Calculated properties

According to r²SCAN+rVV10, Na2CdSnTe4 (I-42m) has a crystallographic density D<sub>x</sub> of 5.31 g cm⁻³, an energy relative to the most stable decomposition products of 9 meV/atom and a cohesive energy (E<sub>coh</sub>) of 2.77 eV atom⁻¹. At the r²SCAN+rVV10 level, AgScOBr (Pmmn, #59) shows a crystallographic density D<sub>x</sub> of 4.90 g cm⁻³, an energy relative to the most stable decomposition products of 209 meV/atom, a cohesive energy (E<sub>coh</sub>) of 5.03 eV atom⁻¹ and a total DOS at the Fermi energy of 0.07 per eV per atom. At the r2SCAN meta-GGA level, NaAl<sub>2</sub>Ge<sub>2</sub> (P-3m1, #164) shows a crystallographic density D<sub>x</sub> of 3.34 g cm⁻³, an energy relative to the most stable decomposition products of 32 meV/atom, a cohesive energy (E<sub>coh</sub>) of 3.33 eV atom⁻¹ and a total DOS at the Fermi energy of 0.38 per eV per atom. According to r2SCAN meta-GGA, AgBi<sub>3</sub>O<sub>4</sub>Cl<sub>2</sub> (Amm2, #38) has a crystallographic density D<sub>x</sub> of 7.84 g cm⁻³, an energy relative to the most stable decomposition products of 7 meV/atom and a cohesive energy (E<sub>coh</sub>) of 3.58 eV atom⁻¹.